Simulation summary

Q: What does r2SCAN+rVV10 on rescaled PBEsol geometries give for the solute Sn on the (111) surface of Cu (Fm-3m) (unreconstructed, with the A step (close-packed, with a square microfacet), on the vicinal (557) surface with terraces 12.4 Å wide, one Sn per 7.6 Å of step) (remark: not checked against measurements; sensitive to the k-mesh)?
A: The terrace-to-step segregation energy (lowest-energy site on each, positive for enrichment at steps) is 0.20 eV, the change in step formation energy per unit length when Sn moves from a terrace site to a step site is -26 meV/Å, the log10 of the step-to-terrace site occupancy ratio (most stable site of each, dilute Boltzmann estimate at 25 °C) is 3.4, the log10 of the step-to-terrace site occupancy ratio (most stable site of each, dilute Boltzmann estimate at 200 °C) is 2.1 and the log10 of the step-to-terrace site occupancy ratio (most stable site of each, dilute Boltzmann estimate at 400 °C) is 1.5.